Simulation summary

compound; space group; system; method; remark; result
tetragonal Sr2ZrSnO6; P4/mbm; -; HSE06@PBE; -; calculated smallest direct gap 4.303 eV
trigonal CdSiCS; P3m1; uniaxial [0001] strain of -1%; PW91; -; mean electron effective mass 0.32 electron masses
monoclinic HfWTi2O8; Pm; uniaxial [100] strain of -4.5%; r2SCAN; -; volume 11.1 Å³ per atom
Co2PtPd; Pmmm; +0.75% biaxial strain in the (001) plane; PBEsol; -; "longest distance from Pd to its first shell of neighbours 2.659 Å; strain normal to the (001) plane -0.471 %"
orthorhombic Co2NiCu; Imm2; +2.4% shear deformation between [100] and [010]; r2SCAN; -; net magnetic moment 1.06 μB per atom
Sn2Pt2S4Te3Se; -; two-dimensional (2D) nanosheet, uniaxial ε = +4.5% along the shortest lattice translation; PBEsol; -; "energy relative to the unstrained cell 14.08 meV/atom; uniaxial stress, positive in tension 2.502 N/m"
orthorhombic ZnB4Ge; Pmmm; P = 9 GPa; LDA; -; volume 8.7 Å³ per atom
monoclinic GeSn5N8; Pm; -; SevenNet-0 (machine-learned potential); -; "shear modulus (Hill average) 35.08 GPa; Young's modulus (Hill average) 94.26 GPa; Poisson's ratio (Hill average) 0.344; Vickers hardness (empirical estimate) 5.297 GPa; longitudinal speed of sound in a polycrystal 5.144 km/s; transverse speed of sound in a polycrystal 2.511 km/s"
MnRuPt3Ni3; P4mm; +3% biaxial strain in the (001) plane; r2SCAN; -; net magnetic moment 1.21 μB per atom
monoclinic MoV3Se8; C2/m; -; r2SCAN; -; "density of states within about 0.4 eV of the Fermi level 0.385 states/eV per atom; spin polarisation near the Fermi level 26.76 %; largest spin moment on one atom 1.633 μB"
orthorhombic Ge2NI; Pmn2_1; -; GLLB-SC; doubtful; hole mass (harmonic mean over directions) 0.424 m_e
cubic MoIrSi; F-43m; -; MACE-MPA-0 (machine-learned potential); -; lowest optical phonon at the zone centre (negative if imaginary) 224.7 cm⁻¹